According to ωB97X-D3(BJ), the gas-phase reaction MoH2Cp2 + Si(CH3)(OSiH3)3 → MoH2(CH3)Cp + Si(OSiH3)3(cyclo[CHCHCHCHCH]) (second reactant: a molecular model of a methyl; surface modeled: a low-k organosilicate) has a new Mo–C bond length in the first product of 2.08 Å, a BO_Mayer(Mo–C) of the new bond in product 1 of 1.01, a Hirshfeld partial charge on the Mo atom of the first product of 0.46 e, a d(Si–C) of the new bond in the second product of 1.87 Å, a Mayer bond order of the new Si-C bond in the second product of 0.98 and a q(Si) (Hirshfeld, reaction site, second product) of 0.56 e.
According to ωB97X-D3(BJ), the transition state of the gas-phase protolysis MoH2(EtCp)2 + HCl → MoH2(EtCp)Cl + EtCpH (singlet path; EtCpH: 1-ethylcyclopentadiene) has a r(Mo–C) for the bond being broken of 2.18 Å, a Mo-C Mayer bond order (breaking bond) of 2.41, a r(H–Cl) for the bond being broken of 2.14 Å, a H-Cl Mayer bond order (breaking bond) of 0.16, a bond-forming Mo···Cl distance of 3.37 Å and a Mayer bond order (MBO) of the Mo–Cl bond being formed of 0.25.
According to ωB97X-D3(BJ), the transition state of the gas-phase ligand exchange Mo(CH2CHCH2)Cp(CO)2 + AlH(CH3)2 → MoHCp(CO)2 + Al(CH2CHCH2)(CH3)2 (singlet path, step 1 of 2) has a molybdenum–carbon distance for the bond that the reaction cleaves of 2.37 Å, a MBO of the Mo–C bond that breaks in the reaction of 1.37, an aluminum–hydrogen distance for the bond that the reaction cleaves of 1.61 Å, a MBO of the Al–H bond that breaks in the reaction of 0.65, a Mo–H distance (bond formed in the reaction) of 2.33 Å and a Mayer bond order (MBO) of the Mo–H bond created during the reaction of 0.24.
According to ωB97X-D3(BJ), the gas-phase protolysis MoHCp(CO)3 + HCl → MoHCl(CO)3 + CpH has a length of the reacting Mo–C bond in the first reactant of 2.31 Å, a Mayer bond order of the first reactant's reacting molybdenum–carbon bond of 1.96, a Hirshfeld charge of Mo in the first reactant of 0.30 e, a reacting H-Cl bond distance in reactant 2 of 1.28 Å and a Mayer's bond order for the reacting hydrogen-chlorine bond in the second-listed reactant of 0.99.
At the ωB97X-D3(BJ) level, the homogeneous gas reaction in which Mo(CH3)Cl4 and Al(CH3)3 swap ligands to yield Mo(CH3)2Cl3 and Al(CH3)2Cl shows a new Mo–C bond length in the first product of 2.09 Å, a BO_Mayer(Mo–C) of the new bond in product 1 of 1.11, a Hirshfeld partial charge on the Mo atom of the first product of 0.66 e, a d(Al–Cl) of the new bond in the second product of 2.11 Å, a Mayer bond order of the new Al-Cl bond in the second product of 1.14 and a Hirshfeld charge of the aluminum atom in the second product of 0.58 e.
At the ωB97X-D3(BJ) level, the activated complex through which Mo(CH2CHCH2)4 and Si2H6 exchange ligands in the gas phase to form MoH(CH2CHCH2)3 and CH2CHCH2SiH2SiH3 (singlet-state reaction) shows a r(Mo–C) for the bond being broken of 2.59 Å, a Mo-C Mayer bond order (breaking bond) of 0.36, a r(Si–H) for the bond being broken of 1.67 Å, a Si-H Mayer bond order (breaking bond) of 0.35, a bond-forming Mo···H distance of 1.71 Å and a Mayer bond order (MBO) of the Mo–H bond being formed of 0.53.